First-principles data

Q: What does TPSS give for Sr<sub>2</sub>MoWO<sub>6</sub> (strontium molybdenum tungsten oxide) (space group #2)?
A: The N(E) within ~0.4 eV of E<sub>F</sub> is 0.356 states/eV per atom.

Task: estimate the DFT (r2SCAN) result for Lu2ScS4 (space group Cm).
Answer: N(E) within ~0.4 eV of E<sub>F</sub> 0.276 states/eV per atom, largest normal-mode wavenumber at the simulation cell's Brillouin-zone center 352.5 cm-1 and E<sub>mix</sub> (ref. Sc<sub>3</sub>S<sub>4</sub> and Lu<sub>3</sub>S<sub>4</sub>, both C2/m) 0.382 meV per atom

Task: estimate the LAK result for the Hf-Ti-Nb-Ga compound HfTiNbGa (space group #35).
Answer: N(E) within ~0.4 eV of E<sub>F</sub> 0.980 states/eV per atom

Task: estimate the SOGGA11 result for the Ti-Ni compound Ti<sub>2</sub>Ni<sub>3</sub> (space group #12).
Answer: N(E) within ~0.4 eV of E<sub>F</sub> 0.989 states/eV per atom

Q: What does rev-vdW-DF2 give for the V-Cu-Ag compound V<sub>10</sub>CuAg (space group #12)?
A: The N(E) within ~0.4 eV of E<sub>F</sub> is 1.125 states/eV per atom.

Q: What does MS1 give for Mn<sub>3</sub>AgAs (manganese silver arsenide) (space group #115)?
A: The N(E) within ~0.4 eV of E<sub>F</sub> is 0.562 states/eV per atom and the maximum site-projected spin moment is 4.094 Bohr magnetons.

Q: What does DFT (PBEsol) give for TiMo<sub>3</sub>Si<sub>2</sub>C<sub>6</sub> (space group #156) (ε_[0001] = +1.5%, uniaxial)?
A: The N(E) within ~0.4 eV of E<sub>F</sub> is 0.425 states/eV per atom, the strain energy per atom is 2.695 meV per atom and the axial stress under uniaxial loading (tensile positive) is 4.631 GPa.

Q: What does N12 give for the Nb-Ag-Pd compound Nb<sub>4</sub>AgPd (space group #65)?
A: The N(E) within ~0.4 eV of E<sub>F</sub> is 0.717 states/eV per atom and the E<sub>mix</sub> (ref. Nb<sub>2</sub>Pd and Nb<sub>2</sub>Ag, both Fmmm) is -0.981 meV per atom.

Q: What does DFT-LDA give for YMoO<sub>4</sub> (yttrium molybdenum oxide) (space group #15)?
A: The N(E) within ~0.4 eV of E<sub>F</sub> is 0.407 states/eV per atom, the electron spin polarization in an energy window around E<sub>F</sub> is 44.17 % and the maximum site-projected spin moment is 0.685 Bohr magnetons.

Task: estimate the r2SCAN+D3(BJ)-ATM result for CuS (copper monosulfide) (space group #186).
Answer: N(E) within ~0.4 eV of E<sub>F</sub> 0.759 states/eV per atom

Q: What does optB88-vdW give for the La-Y-In-Al compound LaYInAl (space group #44)?
A: The N(E) within ~0.4 eV of E<sub>F</sub> is 0.597 states/eV per atom.

Task: estimate the vdW-DF3-opt2 result for TaNb<sub>3</sub>S<sub>8</sub> (tantalum niobium sulfide) (space group #12).
Answer: N(E) within ~0.4 eV of E<sub>F</sub> 0.501 states/eV per atom

Task: estimate the TPSS result for InGeSb (space group P213).
Answer: N(E) within ~0.4 eV of E<sub>F</sub> 0.591 states/eV per atom

Task: estimate the WC result for TiNiB<sub>4</sub> (titanium nickel boride) (space group #65).
Answer: N(E) within ~0.4 eV of E<sub>F</sub> 0.312 states/eV per atom

Task: estimate the AM05 result for Ti<sub>4</sub>Si<sub>3</sub>GeS<sub>4</sub> (space group #121).
Answer: N(E) within ~0.4 eV of E<sub>F</sub> 0.263 states/eV per atom

Q: What does DFT-LDA give for Zr6AuSn (space group Pm-3)?
A: The N(E) within ~0.4 eV of E<sub>F</sub> is 0.882 states/eV per atom.

Task: estimate the DFT-LDA result for the Hf-Nb-Au compound HfNb<sub>2</sub>Au<sub>9</sub> (space group #164) (in the Nb<sub>2</sub>VAu<sub>9</sub> lattice) (remark: doubtful: a missing or small moment may come from starting with too little spin, or none).
Answer: N(E) within ~0.4 eV of E<sub>F</sub> 1.406 states/eV per atom

Task: estimate the N12 result for the Pd-Ag compound Pd<sub>3</sub>Ag (space group #166).
Answer: N(E) within ~0.4 eV of E<sub>F</sub> 0.974 states/eV per atom

Task: estimate the hybrid DFT (HSE06) result for Pb2Be4S3Se3 (space group P3m1).
Answer: N(E) within ~0.4 eV of E<sub>F</sub> 0.146 states/eV per atom

Task: estimate the DFT (PBEsol) result for InGa<sub>4</sub>As<sub>2</sub>N<sub>2</sub>Sb (space group #8).
Answer: N(E) within ~0.4 eV of E<sub>F</sub> 0.097 states/eV per atom and E<sub>mix</sub> (ref. InGa<sub>4</sub>As<sub>4</sub>Sb and InGa<sub>4</sub>N<sub>4</sub>Sb, both Cm) 64.31 meV per atom

Q: What does OFR2 give for Ta<sub>3</sub>Se (tantalum selenide) (space group #223)?
A: The N(E) within ~0.4 eV of E<sub>F</sub> is 0.494 states/eV per atom.

Q: What does DFT (r2SCAN) give for IrAl5 (space group I4/mcm)?
A: The N(E) within ~0.4 eV of E<sub>F</sub> is 0.265 states/eV per atom.

Task: estimate the r2SCAN+rVV10 result for AuZnAl4 (space group I41/amd).
Answer: N(E) within ~0.4 eV of E<sub>F</sub> 0.209 states/eV per atom

Q: What does DFT (r2SCAN) give for the Hf-Ta-Pd compound HfTaPd<sub>10</sub> (space group #12)?
A: The N(E) within ~0.4 eV of E<sub>F</sub> is 0.452 states/eV per atom.

Q: What does DFT (PBEsol) give for the Ru-Co-Al compound Ru<sub>5</sub>CoAl<sub>6</sub> (space group #123)?
A: The N(E) within ~0.4 eV of E<sub>F</sub> is 0.731 states/eV per atom.

Q: What does hybrid DFT (HSE06) give for Sn<sub>2</sub>Ge<sub>4</sub>Si<sub>3</sub>C<sub>3</sub> (space group #8)?
A: The N(E) within ~0.4 eV of E<sub>F</sub> is 0.081 states/eV per atom and the E<sub>mix</sub> (ref. Ge<sub>2</sub>SiC and Sn<sub>2</sub>SiC, both P3m1) is 11.56 meV per atom.

Q: What does DFT-LDA give for FeCo<sub>2</sub>AlC (iron cobalt aluminum carbide) (space group #123)?
A: The N(E) within ~0.4 eV of E<sub>F</sub> is 0.990 states/eV per atom, the electron spin polarization in an energy window around E<sub>F</sub> is -13.85 % and the maximum site-projected spin moment is 0.273 Bohr magnetons.

Task: estimate the DFT-LDA result for Nb<sub>5</sub>Si (niobium silicide) (space group #65).
Answer: N(E) within ~0.4 eV of E<sub>F</sub> 0.883 states/eV per atom

Q: What does DFT (PBEsol) give for La2InGa3Al4 (space group Amm2)?
A: The N(E) within ~0.4 eV of E<sub>F</sub> is 0.458 states/eV per atom, the largest normal-mode wavenumber at the simulation cell's Brillouin-zone center is 293.4 cm-1 and the E<sub>mix</sub> (ref. LaGa<sub>2</sub>Al<sub>2</sub> and LaIn<sub>2</sub>Al<sub>2</sub>, both I4/mmm) is 7.195 meV per atom.

Q: What does DFT (PBEsol) give for Zr<sub>4</sub>V<sub>4</sub>SiGe<sub>3</sub> (space group #107)?
A: The N(E) within ~0.4 eV of E<sub>F</sub> is 0.530 states/eV per atom, the VRH shear modulus G is 72.73 GPa, the polycrystalline Young's modulus (Hill) is 189.9 GPa, the second-order elastic constant C<sub>11</sub> is 346.4 GPa, the second-order elastic constant C<sub>12</sub> is 43.27 GPa and the second-order elastic constant C<sub>13</sub> is 91.15 GPa.

Q: What does DFT (r2SCAN) give for Si<sub>3</sub>C (space group #156)?
A: The N(E) within ~0.4 eV of E<sub>F</sub> is 0.155 states/eV per atom.

Q: What does DFT-LDA give for V<sub>4</sub>SiSe<sub>8</sub> (space group #216)?
A: The N(E) within ~0.4 eV of E<sub>F</sub> is 0.666 states/eV per atom, the electron spin polarization in an energy window around E<sub>F</sub> is 2.47 % and the maximum site-projected spin moment is 0.404 Bohr magnetons.